| Formula | Space group | Theory | Result |
|---|---|---|---|
| rhombohedral Ba₂PtTe | R3̄m, No. 166 | derived from perturbation theory for the dielectric response (r²SCAN) | greatest of the three principal refractive indices 2.82; mean Born dynamical charge on Pt -2.25 e |
| monoclinic Cs₂ZrSnTe₄ | C2/c, No. 15 | derived from perturbation theory for the dielectric response (r²SCAN) | greatest of the three principal refractive indices 3.03; max. principal BEC of Zr 6.64 e |
| altaite (lead monotelluride) | - | derived from perturbation theory for the dielectric response (r²SCAN) | greatest of the three principal refractive indices 4.85; mean Born dynamical charge on Pb 5.78 e |
| rhombohedral Bi₂GeTe₄ | R3̄m, No. 166 | derived from perturbation theory for the dielectric response (r²SCAN) | greatest of the three principal refractive indices 5.76; mean Born dynamical charge on Bi 6.47 e |
| Tl2InGaTe4 | I-42m | derived from perturbation theory for the dielectric response (r²SCAN) | greatest of the three principal refractive indices 3.49; mean Born dynamical charge on Tl 2.50 e |
| orthorhombic TaO₂I | Cmcm, No. 63 | derived from perturbation theory for the dielectric response (r²SCAN) | greatest of the three principal refractive indices 2.59; max. principal BEC of Ta 9.97 e |
| α-caesium lead bromide | - | derived from perturbation theory for the dielectric response (r²SCAN) | greatest of the three principal refractive indices 2.07; mean Born dynamical charge on Pb 4.25 e |
| delafossite copper scandium oxide | R3̄m, No. 166 | derived from perturbation theory for the dielectric response (r²SCAN) | greatest of the three principal refractive indices 2.41; max. principal BEC of Sc 4.31 e |
| orthorhombic ScTeCl | Cmcm, No. 63 | derived from perturbation theory for the dielectric response (r²SCAN) | greatest of the three principal refractive indices 3.06; max. principal BEC of Sc 5.15 e |
| Ta3O7F | Amm2 | derived from perturbation theory for the dielectric response (r²SCAN) | greatest of the three principal refractive indices 2.32; max. principal BEC of Ta 9.79 e |
| rhombohedral PbBi₂Po₂Te₂ | R3̄m, No. 166 | derived from perturbation theory for the dielectric response (r²SCAN) | greatest of the three principal refractive indices 5.99; mean Born dynamical charge on Pb 5.99 e |
| orthorhombic KSm₂Sb₃Se₈ | Pnma, No. 62 | derived from perturbation theory for the dielectric response (r²SCAN) | greatest of the three principal refractive indices 4.16; mean Born dynamical charge on Sb 5.37 e |
| trigonal Pb₂SnTeSe₂ | P3̄m1, No. 164 | derived from perturbation theory for the dielectric response (r²SCAN) | greatest of the three principal refractive indices 4.97; mean Born dynamical charge on Pb 5.44 e |
| trigonal ZrV₂O₆F₂ | P3̄m1, No. 164 | derived from perturbation theory for the dielectric response (r²SCAN) | greatest of the three principal refractive indices 2.02; max. principal BEC of Zr 8.25 e |
| ScICl4 | C2/m | derived from perturbation theory for the dielectric response (r²SCAN) | greatest of the three principal refractive indices 2.24; max. principal BEC of Sc 4.79 e |
| PbZrS3 | Pnma | derived from perturbation theory for the dielectric response (r²SCAN) | greatest of the three principal refractive indices 3.04; max. principal BEC of Zr 6.84 e |